Simulation summary

With r2SCAN, we obtain for sigma-5 (310)[001] symmetric tilt grain boundary in fcc Cu with As impurity (solute concentration at the boundary of 1 atom/0.81 nm²) (remark: only its sign was checked against measurements) a Rice-Wang ΔW_sep per solute, no solute migration to a better surface site after cleavage (< 0 embrittling) of -0.98 eV and a change in ideal work of separation per area, solute remaining where cleavage leaves it of -0.19 J/m2. With RPBE, we obtain for manganese at the Σ7 (321)[1̄11] symmetric tilt grain boundary in body-centered cubic molybdenum (solute concentration at the boundary of 1 atom/0.93 nm²) (remark: only its sign in r2SCAN was checked against measurements) a Rice-Wang change in work of separation per solute atom, solute at its most stable site on either fracture surface (negative if embrittling) of -0.01 eV.